Computed values

[r2SCAN] monoclinic AlLaSr₂O₅ (space group P2₁/c, monoclinic), (111̄) surface plane: surface energy σ = 1.1 J m-2
[r2SCAN] monoclinic Al₄La₂Sr₆O₁₅ (space group Cc, monoclinic), (110) surface plane: surface energy σ = 1.2 J m-2